First-principles data

r²SCAN with semicore states predicts that an O atom (bonded to 2 In, 1 Ga and 1 Zn at 1.95 to 2.15 Å) in amorphous InGaZnO4 (cooled at 3 K/ps) (defect-free, quenched sample 4) (remark: such values missed their lab check; a learned potential made the glass) has a quadrupole coupling C_Q of ¹⁷O of 2.18 MHz.